First-principles data

the aqueous cleavage of the Zn-O bond of Zn(OH)(H2O)2-OSn(OH)3 (a cluster model of an oxide of In, Ga, Zn or Sn, such as IGZO or ITO) by oxalic acid, 3 further explicit waters, etchant at 1 mol/L, a path on which the metal first binds the new group
functional: LC-ωPBE-D3(BJ)/SMD//B3LYP-D4
remark: this method missed its lab check; the metal has fewer neighbors than in many solids, so may react far more easily than its film; the metal may hold too few waters; ωB97M-V's barriers on metals are below measured ones; forms with a further bridge, which can be much lower, were left out
Gibbs energy barrier at 25 °C (largest rise from the reactants or any minimum reached first): 13.2 kJ/mol
log10 of the Eyring rate per bond in s⁻¹ (25 °C, 1 mol/L of etchant): 10.5